At the r2SCAN level, yttrium nickel borocarbide (YNi₂B₂C) in I4/mmm, No. 139 (-3% biaxial strain in the (001) plane, other dimensions held) shows an out-of-plane (c-axis) ρλ product of 9.379 10⁻¹⁶ Ω m², a strain energy of 29.56 meV per atom and an average in-plane stress (tensile positive) of -15.98 GPa.

At the PBE+D3 level, hcp Mg in P63/mmc (+0.5% biaxial strain in the (0001) plane) shows an out-of-plane (c-axis) ρλ product of 9.127 10⁻¹⁶ Ω m², a strain energy of 0.328 meV per atom and an average in-plane stress (tensile positive) of 0.427 GPa.

According to PBEsol, tantalum mononitride (TaN) in P6̄2m, No. 189 (at 9 GPa) has an out-of-plane (c-axis) ρλ product of 36.30 10⁻¹⁶ Ω m².

At the PBEsol level, RuWN in P4/nmm, No. 129 (on the lattice of ZrWN) shows an out-of-plane (c-axis) ρλ product of 26.19 10⁻¹⁶ Ω m².

According to optB86b-vdW, beta-cobalt monoaluminide (+1% uniaxial strain along [001]) has an out-of-plane (c-axis) ρλ product of 15.16 10⁻¹⁶ Ω m², a strain energy of 0.831 meV per atom and an applied uniaxial stress (σ > 0 for tension) of 2.133 GPa.

According to PBEsol, Ru₅Rh in R32, No. 155 has an out-of-plane (c-axis) ρλ product of 4.371 10⁻¹⁶ Ω m².

At the r2SCAN level, TiTaGe₂ in P4/mmm, No. 123 shows an out-of-plane (c-axis) ρλ product of 9.613 10⁻¹⁶ Ω m².

At the r2SCAN level, TaW in P4/mmm, No. 123 (3 + 3 superlattice) shows an out-of-plane (c-axis) ρλ product of 10.74 10⁻¹⁶ Ω m².

At the r2SCAN level, Ta2Si in I4/mcm (at 16 GPa) shows an out-of-plane (c-axis) ρλ product of 15.11 10⁻¹⁶ Ω m².

According to r2SCAN, Ta2W3 in R-3m has an out-of-plane (c-axis) ρλ product of 12.89 10⁻¹⁶ Ω m².

According to PBEsol, Pd₂AgSn in P6̄m2, No. 187 has an out-of-plane (c-axis) ρλ product of 15.85 10⁻¹⁶ Ω m².

At the PBEsol level, CaCu₂Si₂ in I4/mmm, No. 139 shows an out-of-plane (c-axis) ρλ product of 9.551 10⁻¹⁶ Ω m².

At the r2SCAN level, Li₃In₂ in R3̄m, No. 166 shows an out-of-plane (c-axis) ρλ product of 22.24 10⁻¹⁶ Ω m².

According to PBEsol, lutecium (Lu) in P6₃/mmc, No. 194 (at 2 GPa) has an out-of-plane (c-axis) ρλ product of 5.671 10⁻¹⁶ Ω m².

According to r2SCAN, Pt₂Al₃ in P3̄m1, No. 164 has an out-of-plane (c-axis) ρλ product of 28.65 10⁻¹⁶ Ω m².

According to r2SCAN, Ni₃CuIn₂ in P6̄m2, No. 187 (on the lattice of Ni3AgIn2) has an out-of-plane (c-axis) ρλ product of 10.90 10⁻¹⁶ Ω m².